Calculated properties

DFT-PBE run on CsRbPdHgI6 in I-4m2 finished: highest Gamma-point phonon wavenumber of the calculated cell = 190.5 1/cm
vdW-DF run on TlIn3S4 in I-42m finished: highest Gamma-point phonon wavenumber of the calculated cell = 287.4 1/cm